Formula  System  Functional  Remark  Mean Ge nearest-neighbour bond length [angstrom]  Shift of Ge away from its nominal lattice site [angstrom]  Spin magnetic moment per dopant atom [Bohr magnetons]  Mean nearest-neighbour distance at the substitution site in the pristine host [angstrom]
InAlP2:Ge (P-4m2, [Ge] = 6.8×10²⁰ cm⁻³, 6.25% of Al sites)  ordered alloy phase, neutral dopant superlattice, r2SCAN cell parameters of the undoped host, -42m symmetry at the dopant  r²SCAN  not checked against measurements  2.462  0.00  0.96  2.389
AlAs (F-43m) with 6.25% of the Al atoms replaced by Ge (1.4×10²¹ cm⁻³)  regular array of uncharged dopant atoms, r2SCAN-optimized cell of the undoped host, site point group -43m  r²SCAN  not checked against measurements  2.535  0.00  0.87  2.459